First-principles data

Calculations on orthorhombic HfSn₂GeO₈ (Imm2) with LDA (remark: doubtful: it includes the strain energy of another functional's geometry) yield a formation enthalpy of -2.48 eV per atom.

With HSE06, we obtain for tetragonal LaAgSi (I4₁md) (ε_biax = -2.4% in the (001) plane) a volume of 23.1 Å³/atom.

With r2SCAN+rVV10, we obtain for trigonal Re₂SSe₃ (P3̄m1) (remark: without LO-TO splitting) a highest phonon wavenumber at q = 0 (without LO–TO splitting) of 344 cm⁻¹.

Calculations on zinc-blende aluminum nitride (+1.5% [111] uniaxial strain) with PET-OMat-S (machine-learned potential) yield a mean phonon thermal conductivity κph at a temperature of 300 K of 252.4 W/m·K, a κph(300 K) perpendicular to the c axis of 256.6 W/m·K, a c-axis phonon thermal conductivity κph at T = 300 K of 244.1 W/m·K and an isotopically pure lattice thermal conductivity κ_pure at 300 K, averaged over x, y and z of 252.8 W/m·K. In experiments on unstrained AlN (P63mc), the thermal conductivity is 170 W/(m K) (packaging ceramic) and the thermal conductivity is 170 W/(m K) (manufacturer's data). In experiments on unstrained AlN (phase not stated), the thermal conductivity is 180 W/(m K) (ceramic, sintered with 8% Y2O3, yttrium aluminate second phase).

Calculations on AgTaWMo (Cmm2) with PBEsol yield an electrical resistivity at 300 K of 19.8 μΩ-cm.

With PET-MAD-S 1.6 (machine-learned potential), we obtain for rhombohedral Rb₃WO₃F₃ (R3) a volume of 19.0 Å³/atom.

With r2SCAN, we obtain for alpha-cristobalite SiO2 (P41212) a minimum optical phonon frequency ω_min at the Γ point (imaginary modes negative) of 49.24 cm⁻¹.

Calculations on tetragonal LiIn₂SbTe₂ (I4̄m2) (+1.5% biaxial strain in (110), no Poisson relaxation) with HSE06 yield a calculated Eg of 1.02 eV.